## Ti3Ni2Si4 (space group C2/m), Co substituting for Ni, 1 in 8
PET-OMat-S (machine-learned potential) results
substitution energy: 0.1 eV

## ScBiO3 (space group P21/c), (010) surface, 11.1 Å film
HSEsol+SOC results
electron affinity: 3.3 eV